| formula | space group | functional | compression modulus [GPa] |
|---|---|---|---|
| monoclinic Ge4 N4 O1 S1 | Cm, #8 | SevenNet-0+D3(BJ) (machine-learned potential) | 64 |